Computed values

1. CuAuIn₄ (P4/mmm): PBEsol density of states N(E) averaged over approximately EF ± 0.4 eV 0.311 states/eV per atom, frequency of the highest optical mode at Γ in the computed cell 169.6 cm^-1
2. cubic titanium carbide: SCAN density of states N(E) averaged over approximately EF ± 0.4 eV 0.141 states/eV per atom
3. TaS2 (Cm): rVV10 density of states N(E) averaged over approximately EF ± 0.4 eV 0.652 states/eV per atom
4. Ca2Hf3ZrIr4 (C222): LDA density of states N(E) averaged over approximately EF ± 0.4 eV 0.621 states/eV per atom
5. Mn₂Fe₄Al₃In₃ (I4/mmm): HSE06 (remark: doubtful: it relaxed to a cell whose proportions differ from the given one's by over 8%) density of states N(E) averaged over approximately EF ± 0.4 eV 0.302 states/eV per atom, spin polarisation in the vicinity of the Fermi level -8.65 %, maximum spin magnetic moment on a single atom 4.291 μB
6. BaSrN2Cl (P-1): r²SCAN+D3(BJ)-ATM density of states N(E) averaged over approximately EF ± 0.4 eV 0.389 states/eV per atom, ΔH_mix relative to Sr₂N₂Cl (C2/c) and Ba₂N₂Cl (C2/c) 11.91 meV atom⁻¹
7. Sr₃CaRu₄P₄ (I4mm): r²SCAN+SOC density of states N(E) averaged over approximately EF ± 0.4 eV 0.508 states/eV per atom
8. InRuIrSn (Imm2): rMS-RPBEl density of states N(E) averaged over approximately EF ± 0.4 eV 0.564 states/eV per atom